formula; symmetry; system; functional; remark; result
beta-silicon carbide; -; S_Si-V_Si complex, at the energy minimum of the migration path; DFT-PBEsol; not checked against measurements; "defect relaxation volume in charge state +1 at EF = E_VBM -9.6 Å³; relaxation volume at charge +1, Fermi level at the bottom of the conduction band -10.3 Å³"
near-interfacial H_i defect in a heterostructure of a-Al₂O₃ on bixbyite In₂O₃(001); -; within amorphous Al₂O₃, 0.6 Å off interface 2, attached to 1 O in charge state q = +1, to 2 Al in charge state q = -1; TASK; "one site in one model; one charge is only metastable; the same calculation in HSE06 missed its lab check"; charge-transition level (+1/0) above the valence band edge of bixbyite In₂O₃ 5.39 eV
cubic gold; Fm3̄m, cubic; vacancy-trapped carbon, relative to the vacancy-free host, C adjacent to 5 Au, CH₄ as C source and H₂ as by-product; PBEsol on rescaled r2SCAN geometries; not checked against measurements; "solution energy without ZPE correction 5.82 eV; solution energy including r2SCAN zero-point energy 5.25 eV"
hydroxylated (0001) surface of hexagonal La₂O₃ with 10.0 OH groups per nm²; -; "surface O atom (bonded to 2 H and 2 La; donating 2 H bonds to O; 0.3 Å above the adsorbate-free surface's top heavy atom) beside reacted HCl (split into Cl (on La) and H (on O)), surface concentration Γ = 0.83 nm⁻²"; r2SCAN on r2SCAN+rVV10 geometries; "one of several forms of this termination; the surface is metastable, as it has a lower form; other products may be lower"; Bader charge on O in the ground state -1.37 e
orthorhombic molybdenum mononitride; Pnma, orthorhombic; vacancy-mediated palladium diffusion, on the Mo site, paired with a V_Mo, axes b < c < a; DFT-r2SCAN; "not checked against measurements; the perfect host can distort, which makes this less sure; a structure wasn't relaxed in its final electronic state; activation energies built on it missed their lab check"; "migration energy along [010] 2.62 eV; upper limit on the migration energy for diffusion in all three dimensions 2.98 eV; energy of the highest solute–vacancy exchange transition state above the lowest-energy solute–vacancy pair 0.95 eV"
fluorinated rutile GeO2(110), with 5.6 terminal F and 5.6 bridging F per nm²; -; recoil ejection of GeF from the surface, kick along the outward normal to the group GeF as a whole with ligands that it shared with its neighbours, which has 4 Ge-O, 1 Ge-F and 1 F-Ge bonds to the surface and whose Ge lies 1.96 Å below the highest atom, 1.07 nm² cell at 0 K; r2SCAN molecular dynamics; "not checked against measurements; it passes close to another atom; the threshold for a recoil of one of its atoms alone could be quite different"; threshold recoil energy for ejection of Ge as GeF₂ 17.6 eV
Al on Sn's site in free-standing monolayer SnS (puckered); -; -; r2SCAN+rVV10 + SOC; such values missed their lab check; "E(0/+) - E_VBM 1.17 eV; E_CBM - E(0/+) 0.61 eV; vacuum-referenced (+1/0) charge transition level -3.79 eV; E(-/0) - E_VBM 1.44 eV; E_CBM - E(-/0) 0.35 eV; vacuum-referenced (0/-1) charge transition level -3.52 eV"
La/Cl co-doped o-ZrO₂ (nonpolar Pbcn, La on 6.25% of cation sites, Cl on 3.12% of anion sites); -; unstressed, disorder represented by a single Zr₃₀La₂O₆₂Cl₂ quasirandom cell; r2SCAN+rVV10; -; "La effective coordination number 7.2; average bond length of La 2.438 Å; Zr effective coordination number 5.9; average bond length of Zr 2.118 Å; O effective coordination number 3.0; average bond length of O 2.125 Å"